First-principles data

crystal  symmetry  system  functional  remark  result  expt.
C4 Ge4 Nb1 Si7  P3m1, #156  -  LAK  -  theoretical VBM–CBM gap 0.00 eV  -
Cd2 S1 Se1  P-4m2, #115  -  DFT-LDA  -  theoretical E_g (direct) 0.538 eV  -
In1 Sb3 Se2 Te4  R3m, #160  -  SevenNet-0+D3(BJ) (machine-learned potential)  -  stiffness matrix element C44 9.27 GPa; Hill-averaged Poisson ratio 0.404  -
Ge4 S1 Se3  Pm, #6  -  DFT-LDA  -  formation enthalpy -0.26 eV atom⁻¹  -
Cr3FeSi4  R3  +3.6% biaxial strain in the (0001) plane  DFT-LDA  -  density of electronic states g(E) within roughly 0.2 eV on either side of the Fermi level 1.262 states/eV per atom; highest spin magnetic moment among all atomic sites 0.000 Bohr magnetons  -
Mo2 Nb1 P4 Ta1  Pmm2, #25  -  DFT (PBE)  -  density of electronic states g(E) within roughly 0.2 eV on either side of the Fermi level 0.425 states/eV per atom  -
Ru7Rh  Amm2  +1.2% shear strain between [001] and [100]  DFT (r2SCAN)  -  average nearest-neighbor distance 2.633 Å; smallest first-neighbour distance of rhodium 2.661 Å; distance from rhodium to the furthest atom in its first coordination sphere 2.734 Å  -
Cd4 Hg1 Se5  I-4m2, #119  (100) biaxial strain, ε = +2%  DFT-LDA  -  cell volume per atom 28.5 Å3/atom  -
Al1 C1 Mo1 Ti1  P-3m1, #164  (0001) biaxial strain, ε = +1%  DFT (PBEsol)  -  cell volume per atom 13.5 Å3/atom  -
magnesium metatitanate (MgTiO3)  P4mm, #99  -  GW (G0W0@PBE)  -  theoretical E_g (direct) 5.073 eV  MgTiO3 (geikielite, R-3): band gap 3.7 eV
S1 Se1 Zn2  P3m1, #156  -2% [11-20] uniaxial strain  DFT (PBEsol)  -  theoretical VBM–CBM gap 1.34 eV  -
WMoTe4  -  sheet  PET-OMat-S (machine-learned potential)  without LO-TO splitting  top zone-centre optical mode 281 cm⁻¹  -
Co1 Ni4 Si10  I4/mmm, #139  -  DFT (PBEsol)  -  cell volume per atom 12.9 Å3/atom  -
Al2 Ir1 Pt1  P4/mmm, #123  (001) biaxial strain, ε = +1%  DFT (PBE)  without LO-TO splitting  top zone-centre optical mode 380 cm⁻¹  -
W4S3Se3Te2  P3m1  -  hybrid DFT (HSE06)  -  theoretical VBM–CBM gap 0.90 eV  -
N6 Sn1 Zr5  C2/m, #12  -  DFT (r2SCAN)  -  density of electronic states g(E) within roughly 0.4 eV on either side of the Fermi level 0.331 states/eV per atom  -
Ge1 Sn1  P63mc, #186  -  DFT (PBE)  -  unit-cell parameter a 4.381 Å; lattice parameter c 7.202 Å; crystallographic density D_x 5.309 g/cc; average nearest-neighbor distance 2.685 Å  -
Hf2 N4 Si1  Imma, #74  -  MACE-MPA-0 (machine-learned potential)  -  cell volume per atom 11.6 Å3/atom  -
CoRuSn4  P4/mmm  -  RPBE  -  stiffness matrix element C33 158.4 GPa; stiffness matrix element C44 31.68 GPa; Hill-averaged Poisson ratio 0.337; polycrystalline P-wave velocity 4.273 km s⁻¹; S-wave velocity of the polycrystalline material 2.117 km s⁻¹; Debye temperature from elastic wave velocities 254.0 K  -
TiBrCl  P4/nmm  -  DFT-LDA  -  cell volume per atom 20.5 Å3/atom  -
F6 Pt1 Zn1  R-3, #148  -  DFT (PBE)  -  theoretical E_g (direct) 2.173 eV  -
Ge2 Sc2 Te5  P-3m1, #164  (0001) biaxial strain, ε = +2.4%  HSEsol  -  theoretical VBM–CBM gap 1.06 eV  -
2H β-gallium(II) selenide  -  -  hybrid DFT (HSE06)  doubtful: it includes the strain energy of another functional's geometry  total energy with respect to the P-6m2 structure 1.56 meV atom⁻¹  -
Ir1 Mn1  P4/mmm, #123  under uniaxial strain of +3% in the [110] direction, other dimensions fixed  DFT-LDA  -  average nearest-neighbor distance 2.571 Å; smallest first-neighbour distance of manganese 2.571 Å; distance from manganese to the furthest atom in its first coordination sphere 2.646 Å  -
C3 Hf4 N3 Ti2  Pm, #6  sheared by +4.5% between the [001] and [010] axes  DFT (PBE)  -  density of electronic states g(E) within roughly 0.4 eV on either side of the Fermi level 0.270 states/eV per atom; elastic strain energy 13.22 meV atom⁻¹; shear stress 8.167 GPa  -
PtPdNi2Si4  Pm  -1.2% biaxial strain in the (010) plane  DFT (r2SCAN)  -  density of electronic states g(E) within roughly 0.2 eV on either side of the Fermi level 0.307 states/eV per atom  -
γ-silicon nitride  Fd-3m, #227  under 8 GPa pressure  GFN1-xTB (tight binding)  -  directional harmonic mean hole mass ⟨1/m_h*⟩⁻¹ 0.905 m₀  -
spinel zinc thiochromite  Fd-3m, #227  -0.5% [001] uniaxial strain  WC  doubtful: the gap is so narrow that the bands may be crossed or inverted  theoretical VBM–CBM gap 0.13 eV  -
Si5 Sn1  P31m, #157  -  GFN1-xTB (tight binding)  -  lowest optical phonon frequency at Γ (imaginary shown as negative) 62.38 cm⁻¹  -
Ni1 Sn2 Zn1  P-3m1, #164  under 2.5 GPa pressure  PET-OMat-S (machine-learned potential)  without LO-TO splitting  top zone-centre optical mode 239 cm⁻¹  -
tungsten disulphide (WS2)  -  nanosheet, uniaxial strain ε_yy = +2%, y in-plane and ⊥ shortest lattice vector  DFT (PBE)  without LO-TO splitting  top zone-centre optical mode 424 cm⁻¹  -
LiCd7  P-6m2  -  MACE-MPA-0 (machine-learned potential)  -  cell volume per atom 21.6 Å3/atom  -